DFT results

compound; symmetry; system; functional; result
orthorhombic ScTaO4; Pmn21, no. 31; -; HSE06; "calculated largest gap near E_F 5.820 eV; calculated HOMO-LUMO gap 5.820 eV"
rhombohedral Ba2PI; R-3m, no. 166; neutral Ba-site vacancy, 28-atom supercell; HSE06; "calculated largest gap near E_F 1.187 eV; calculated HOMO-LUMO gap 0.614 eV; net spin magnetic moment per cell 2 μ_B; largest local magnetic moment (spin contribution) 0.238 μ_B"